{"compound": "In2Sr2O5", "space_group": "C2/m", "method": "r2SCAN+rVV10", "calculated energy gap [eV]": 2.23}
{"compound": "orthorhombic calcium titanium trioxide", "system": "cerium dopant on a calcium site, 1 out of 8", "method": "DFT (PBEsol)", "unit cell dimension a [Å]": 5.452, "unit-cell parameter b [Å]": 7.621, "c lattice constant [Å]": 5.350, "average bond length at the dopant site (8 nearest neighbors) [Å]": 2.470, "relative change in mean atomic volume [%]": 0.928}
{"compound": "W5Nb2C2N5", "space_group": "P-6m2", "method": "DFT (r2SCAN)", "unit cell dimension a [Å]": 2.908, "c lattice constant [Å]": 19.99}
{"compound": "Pt3NiS4", "space_group": "Fmmm", "method": "DFT (r2SCAN)", "ρ [g/cm³]": 8.937, "mean nearest-neighbor separation [Å]": 2.255, "unit cell dimension a [Å]": 6.794, "unit-cell parameter b [Å]": 6.985, "c lattice constant [Å]": 12.10, "average nearest-neighbor distance around Pt (CN = 4) [Å]": 2.317}
{"compound": "In4NP3", "system": "(11-20) film, about 10 Å thick", "method": "hybrid DFT (HSE06)", "calculated energy gap [eV]": 1.29}
{"compound": "La2ZrTiO7", "space_group": "Imma", "system": "neutral La-on-Ti antisite, 44-atom cell", "method": "r2SCANh", "calculated largest energy gap near the Fermi level [eV]": 3.575, "calculated energy gap between occupied and unoccupied states [eV]": 0.629, "total spin moment per cell [Bohr magnetons]": 1, "largest atomic spin magnetic moment [Bohr magnetons]": 0.346}
{"compound": "NbTaCdO6", "space_group": "Cm", "method": "DFT (PBEsol)", "longitudinal acoustic velocity (polycrystalline average) [km/s]": 5.160, "transverse sound velocity vt of the polycrystalline aggregate [km/s]": 2.677, "Debye temperature (elastic) [K]": 376.5}
{"compound": "TmSeO3Cl", "space_group": "Pnma", "system": "(010) surface, 6.9 Å film", "method": "hybrid DFT (HSE06)", "total magnetic moment per atom [μB/atom]": 0.33}
{"compound": "CoMn4Te6", "space_group": "R-3", "method": "hybrid DFT (HSE06)", "total magnetic moment per atom [μB/atom]": 1.73}
{"compound": "Zr3Hf4C7", "space_group": "Cm", "system": "silicon dopant on a carbon site (site 4 of 7), 1 out of 21", "method": "DFT (r2SCAN)", "ΔE_sub [eV]": 2.88}
{"compound": "Zn5Rh2La", "space_group": "Immm", "system": "gallium dopant on a zinc site (9-fold site), 1 out of 20", "method": "DFT (r2SCAN)", "density of states within about 0.4 eV of the Fermi energy [states/eV per atom]": 0.457}
{"compound": "InTi4", "system": "(010)-cut slab, approximately 8 Å in thickness, {001}-oriented in the parent tetragonal frame, tin in place of the outermost indium", "method": "DFT (PBEsol)", "calculated energy gap [eV]": 0.00}
{"compound": "BiTl5Te4", "system": "(110)-cut slab, around 9 Å in thickness, indices relative to the ordered structure's axes", "method": "HSE12s", "EA [eV]": 3.54}
{"compound": "AlAg3", "space_group": "C2/c", "system": "neutral vacant silver site (next to 9 Ag and 3 Al), supercell size: 32 atoms", "method": "hybrid DFT (HSE06)", "density of states within about 0.4 eV of the Fermi energy [states/eV per atom]": 0.260}
{"compound": "AgCu3", "space_group": "P4/nmm", "system": "(100) surface, 6.8 Å film", "method": "DFT (r2SCAN)", "density of states within about 0.2 eV of the Fermi energy [states/eV per atom]": 0.290}
{"compound": "diyttrium triselenide (Y2Se3)", "space_group": "C2/m", "method": "DD-r2SCANH", "calculated largest energy gap near the Fermi level [eV]": 2.481, "calculated energy gap between occupied and unoccupied states [eV]": 2.481}
{"compound": "Zn3Y", "system": "(001)-cut slab, ca. 10 Å thick, outermost zinc exchanged for mercury", "method": "DFT (PBEsol)", "mean nearest-neighbor separation [Å]": 2.637, "distance between the outermost atomic planes [Å]": 8.780, "substituent–host NN distance in the slab [Å]": 2.745}
{"compound": "zinc monoxide (ZnO)", "space_group": "I4/m", "system": "(110) facet, 11.6 Å thick layer", "method": "SevenNet-0 (machine-learned potential)", "surface energy [J/m²]": 0.42}
{"compound": "RbTl2NbSe4", "space_group": "I-42m", "method": "RS-DDH", "threshold energy for strong absorption (10 per micrometer) [eV]": 3.208, "spectral reflectance at 589 nm [%]": 21.24, "refractive index at a wavelength of 589 nm": 2.709, "imaginary part of the refractive index at 589 nm": 0.000, "refractive index at a wavelength of 193 nm": 1.625, "imaginary part of the refractive index at 193 nm": 1.919}
{"compound": "SnAg2SiTe4", "space_group": "Fmm2", "system": "neutral tin interstitial, supercell size: 32 atoms", "method": "DFT (PBEsol)", "density of states within about 0.4 eV of the Fermi energy [states/eV per atom]": 0.152}
{"compound": "CaYPd6", "space_group": "P4/mmm", "system": "neutral Ca vacancy, 32-atom cell, from the pure elements", "method": "hybrid DFT (HSE06)", "remark": "doubtful: it includes the strain energy of another functional's geometry", "defect formation energy [eV]": 3.98}
{"compound": "Al4AgCu3Pt2Rh2Ti4", "space_group": "I-42m", "method": "DFT (r2SCAN)", "density of states within about 0.4 eV of the Fermi energy [states/eV per atom]": 0.540, "formation energy referenced to the P-4m2 phases of Ti2RhPtCu2Al2 and Ti2RhPtAg2Al2 [meV atom⁻¹]": 7.210}
{"compound": "Mo13Ti13Si2C24", "space_group": "P1", "system": "intermediate pair configuration", "method": "DFT (PBEsol)", "density of states within about 0.4 eV of the Fermi energy [states/eV per atom]": 0.149, "energy of the pair relative to the two isolated defects [eV]": -0.490}
{"compound": "silicon(IV) oxide (SiO2)", "space_group": "Ibam", "method": "DFT (LDA)", "calculated largest energy gap near the Fermi level [eV]": 5.572, "calculated energy gap between occupied and unoccupied states [eV]": 5.572, "observed": "SiO2 (amorphous): band gap = 8.9 eV (approximate)"}
{"compound": "1T-silicon ditelluride", "space_group": "P-3m1", "system": "palladium dopant on a silicon site, 1 out of 9", "method": "OFR2", "remark": "doubtful: it includes the strain energy of another functional's geometry", "ΔE_sub [eV]": -1.42}
{"compound": "AlGa4Zn3Ca2", "space_group": "P-4m2", "system": "cadmium dopant on an aluminum site, 1 out of 4", "method": "DFT (r2SCAN)", "unit cell dimension a [Å]": 4.132, "average bond length at the dopant site (8 nearest neighbors) [Å]": 2.802, "relative change in mean atomic volume [%]": 1.068}
{"compound": "Al3ZnAu4Sr2", "space_group": "P-4m2", "system": "silver dopant on a gold site (site 2 of 3), 5% Ag substitution", "method": "hybrid DFT (HSE06)", "density of states within about 0.4 eV of the Fermi energy [states/eV per atom]": 0.413}
{"compound": "(11-20) ZrYPSe surface", "space_group": "R3m", "system": "3.8 Å thick layer", "method": "DFT (PBEsol)", "electron work function [eV]": 3.79}
{"compound": "InBi3Te6", "space_group": "Cmc2_1", "method": "hybrid DFT (HSE06)", "ΔHf [eV atom⁻¹]": -0.19}
{"compound": "PtCsF6", "system": "(11-20)-cut slab, around 8 Å in thickness, indices relative to the ordered structure's axes", "method": "HISS+SOC", "density of states within about 0.2 eV of the Fermi energy [states/eV per atom]": 0.702}
{"compound": "In2NiCo5", "space_group": "I4/mmm", "method": "RPA@PBEsol", "remark": "doubtful: it includes the strain energy of another functional's geometry", "ΔHf [eV atom⁻¹]": 0.14}
{"compound": "(100) PdMnP surface", "space_group": "P4/nmm", "system": "3.6 Å thick layer", "method": "PBEsol+SOC", "total magnetic moment per atom [μB/atom]": 1.21}